{"compound": "Ga2InN6Sc3", "space_group": "Pm", "system": "O substitutional on N (next to 3 Ga and 3 Sc), substitution level 1/12", "method": "GGA-PBEsol", "remark": "doubtful: it relaxed to a cell whose proportions differ from the given one's by over 8%", "theoretical width of the largest electronic gap close to E_F [eV]": 0.978, "theoretical energy separation between the highest filled and lowest empty states [eV]": 0.000}
{"compound": "ScCoBN", "space_group": "P4/nmm", "system": "neutral O interstitial, 32-atom cell", "method": "GGA-PBEsol", "density of states within about 0.4 eV of the Fermi energy [states/eV per atom]": 0.335}